First-principles data

When a Pt$_\text{C}$ center in cubic diamond (C) (charge -1, 3 unpaired electrons) is calculated with GGA-PBEsol (remark: its small supercell probably lowers the symmetry; from a small supercell, whose images affect the defect strongly), the Pt–C distance to the 4 nearest C neighbors is 1.87 Å and the spring constant along the Pt–C axis for each of the 4 nearest C atoms is 27.7 eV/Å².